Calculated properties

Q: What does PBE give for tetragonal CaCo2O4Sr (space group I4/mmm) (+0.75% biaxial strain parallel to (110))?
A: The a-axis lattice constant is 5.430 Å, the cell parameter along the c axis is 6.892 Å, the density ρ is 5.060 g/cm³, the average nearest-neighbour interatomic distance is 2.079 Å, the min. Ca–1NN distance is 2.570 Å and the first-shell Ca bond distance (max.) is 2.589 Å.

Task: estimate the PBE+D3(BJ) result for monoclinic Ga5In3Se7Te (space group Cm) (+1.6% biaxial strain parallel to (100)).
Answer: a-axis lattice constant 33.12 Å, cell length b 3.963 Å, cell parameter along the c axis 6.871 Å, density ρ 5.169 g/cm³, average nearest-neighbour interatomic distance 2.532 Å and min. Te–1NN distance 2.649 Å

Task: estimate the PBE result for trigonal AlN2Sc (space group P3m1).
Answer: a-axis lattice constant 3.338 Å, cell parameter along the c axis 5.200 Å, density ρ 3.308 g/cm³ and average nearest-neighbour interatomic distance 1.953 Å

Task: estimate the PBEsol result for trigonal InN2Sc (space group P3m1).
Answer: a-axis lattice constant 3.536 Å, cell parameter along the c axis 5.460 Å, density ρ 5.274 g/cm³, average nearest-neighbour interatomic distance 2.111 Å, min. N–1NN distance 2.094 Å and first-shell N bond distance (max.) 2.179 Å

Q: What does rev-vdW-DF2 give for orthorhombic FeNbO6Sn2 (space group Pmm2) (under uniaxial strain of +1.6% in the [010] direction)?
A: The a-axis lattice constant is 3.818 Å, the cell length b is 7.921 Å, the cell parameter along the c axis is 4.566 Å, the density ρ is 5.798 g/cm³, the average nearest-neighbour interatomic distance is 1.966 Å and the min. Sn–1NN distance is 2.216 Å.

Q: What does PBEsol give for orthorhombic Ge4ScV (space group F222)?
A: The a-axis lattice constant is 5.019 Å, the cell length b is 8.587 Å, the cell parameter along the c axis is 8.822 Å, the density ρ is 6.751 g/cm³ and the average nearest-neighbour interatomic distance is 2.635 Å.

Q: What does PBE+D3(BJ) give for trigonal CrS2Se2W (space group P3m1) (-1% biaxial strain parallel to (0001))?
A: The a-axis lattice constant is 3.129 Å, the cell parameter along the c axis is 12.35 Å, the density ρ is 7.260 g/cm³, the average nearest-neighbour interatomic distance is 2.387 Å, the min. Cr–1NN distance is 2.297 Å and the first-shell Cr bond distance (max.) is 2.415 Å.

Q: What does PBEsol give for BaHgF2Cl2 (space group R-3m)?
A: The a-axis lattice constant is 5.172 Å, the cell parameter along the c axis is 19.42 Å, the density ρ is 4.947 g/cm³ and the average nearest-neighbour interatomic distance is 2.396 Å.

Task: estimate the PBE result for rhombohedral C4Hf4OZr (space group R3m) (under uniaxial strain of +0.8% in the [1-100] direction).
Answer: a-axis lattice constant 3.311 Å, cell parameter along the c axis 40.07 Å, density ρ 11.44 g/cm³, average nearest-neighbour interatomic distance 2.283 Å, min. Hf–1NN distance 2.231 Å and first-shell Hf bond distance (max.) 2.399 Å

Q: What does PBE give for hexagonal GaMn12Sn11Zr2 (space group P-6m2)?
A: The a-axis lattice constant is 5.371 Å and the cell parameter along the c axis is 17.84 Å.

Task: estimate the PBEsol result for monoclinic C2CrMoS2 (space group P2/m).
Answer: a-axis lattice constant 4.698 Å, cell length b 2.993 Å, cell parameter along the c axis 5.642 Å, density ρ 5.059 g/cm³, average nearest-neighbour interatomic distance 2.031 Å and lattice angle β of the conventional cell 102.3 degrees

Task: estimate the PBEsol result for rhombohedral AlGaIn2S6 (space group R3) (R3 chemical order, 25% hetero-pairs).
Answer: a-axis lattice constant 6.306 Å, cell parameter along the c axis 17.12 Å, density ρ 4.384 g/cm³ and average nearest-neighbour interatomic distance 2.431 Å